GGA-PBEsol gives Sr₂TiNbO₆ (space group Fm3̄m) a mass density of 5.518 g/cm^3, an average distance from each atom to its closest neighbor of 2.135 Å, a lattice parameter a of 7.916 Å and a ⟨d⟩ from the Nb site to its 6 NNs of 1.992 Å.